[PBEsol] MgO, sheet: E_vac − E_CBM = 1.97 eV
[r2SCAN] ordered AlTe0.25Se0.5S0.25, free-standing 2D crystal (remark: doubtful): E_vac − E_CBM = 3.74 eV
[PBEsol] MgCl2, sheet: E_vac − E_CBM = 2.17 eV
[PBE0@PBE] Sb2Se3, free-standing 2D crystal, on the lattice of Sb2S3: E_vac − E_CBM = 3.50 eV
[r²SCAN+rVV10] MoW3S2Se6, sheet (remark: doubtful): E_vac − E_CBM = 4.02 eV
[r2SCAN] ScGe2SbS5, free-standing 2D crystal, +1% uniaxial strain along a shortest lattice vector (remark: doubtful): E_vac − E_CBM = 5.61 eV
[PBEsol] As, free-standing 2D crystal: E_vac − E_CBM = 3.84 eV
[PW91] GaS, sheet: E_vac − E_CBM = 4.00 eV
[r²SCAN+rVV10] ordered GeS1.5Se0.5, free-standing 2D crystal (remark: doubtful): E_vac − E_CBM = 5.67 eV
[r²SCAN+D3(BJ)] BP, free-standing 2D crystal: E_vac − E_CBM = 4.15 eV
[LDA] ZrMo2O8, sheet: E_vac − E_CBM = 5.82 eV
[PBEsol+SOC] ReVS2Se2, free-standing 2D crystal, on the lattice of MoReS2Se2 (remark: doubtful): E_vac − E_CBM = 4.75 eV
[LDA] CdGeSe2, sheet (remark: doubtful): E_vac − E_CBM = 5.80 eV
[PBE] GeSb2Te4, free-standing 2D crystal (remark: doubtful): E_vac − E_CBM = 4.56 eV
[HSE06] In5GaSe6, sheet (remark: doubtful): E_vac − E_CBM = 3.86 eV
[HSE06] ZnSnSSe, free-standing 2D crystal, -1% uniaxial strain in its plane, at right angles to a shortest lattice vector (remark: doubtful): E_vac − E_CBM = 4.48 eV
[HSE06] GaCuBr4, free-standing 2D crystal, +4% biaxial strain in its plane: E_vac − E_CBM = 4.49 eV
[PBE] CdBrI, free-standing 2D crystal, -0.8% biaxial strain in its plane (remark: doubtful): E_vac − E_CBM = 3.99 eV
[PBE] Cd2PI, free-standing 2D crystal, on the lattice of Cd2AsI (remark: doubtful): E_vac − E_CBM = 3.92 eV
[r2SCAN] Bi2Te3, free-standing 2D crystal: E_vac − E_CBM = 4.40 eV
[HSE06] ZnSe, free-standing 2D crystal: E_vac − E_CBM = 4.61 eV
[r2SCAN] PtSe2, free-standing 2D crystal, -0.5% uniaxial strain in its plane, at right angles to a shortest lattice vector: E_vac − E_CBM = 4.37 eV
[PBE] ZrSSe, sheet, on the lattice of SnSSe (remark: doubtful): E_vac − E_CBM = 5.05 eV
[HSEsol] TeMoO6, sheet (remark: doubtful: this k-mesh is coarse for a metal): E_vac − E_CBM = 8.13 eV
[PBEsol] ScTeCl, free-standing 2D crystal, +3% biaxial strain in its plane (remark: doubtful): E_vac − E_CBM = 3.77 eV
[HSEsol] AsSbSTe2, free-standing 2D crystal: E_vac − E_CBM = 4.24 eV
[r2SCAN] ordered In0.5Ga0.5Se, free-standing 2D crystal (remark: doubtful): E_vac − E_CBM = 4.29 eV
[HSEsol] CdI2, free-standing 2D crystal: E_vac − E_CBM = 3.56 eV
[PBE] PbCl2, free-standing 2D crystal, -0.5% uniaxial strain along a shortest lattice vector: E_vac − E_CBM = 4.45 eV
[WC] TeI, free-standing 2D crystal, +1.5% biaxial strain in its plane: E_vac − E_CBM = 4.66 eV
[PBE] ordered MoS0.5Se1.5, free-standing 2D crystal (remark: doubtful): E_vac − E_CBM = 3.83 eV
[LDA] BiSnSbTe4, free-standing 2D crystal: E_vac − E_CBM = 4.64 eV